Computed values

CsCl-type VRu, Ge on the vanadium site, 1-in-16 replacement
functional: PBEsol
ΔE_sub: -0.9 eV

MnCo4Ge6 (space group I-42m), (001) surface, 8.5 Å thick film
functional: PBEsol
density of states within about 0.2 eV of the Fermi energy: 0.539 states/eV per atom
near-E_F spin polarization: 5.10 %
largest local spin magnetic moment μ_spin: 4.090 μB